Simulation summary

crystal	symmetry	system	measured	functional	static dielectric constant
normal spinel magnesium aluminate	-	-	static permittivity 8 (spinel, single crystal, at 1 MHz)	GGA-PBEsol	8
Rb3AuI2	#71	-	-	GGA-PBEsol	6
Ge2CN4	#41	-	-	GGA-PBEsol	9
NaZnAsO4	I-4	+2% uniaxial strain along [100], other dimensions held	-	r²SCAN	7
Y4S3O4	Amm2	-	-	r²SCAN	17
Rb3Sc2AlSb3H3	R3	-	-	GGA-PBEsol	11
AgInCl4	#82	at 3 GPa	-	GGA-PBEsol	6
SrZrO2Se	#99	-	-	GGA-PBEsol	15